Task: estimate the LDA result for zinc-blende SnC (F-43m) (remark: doubtful: it includes the strain energy of another functional's geometry).
Answer: energy of mixing from Sn and C in the Fd-3m structure 816.6 meV/atom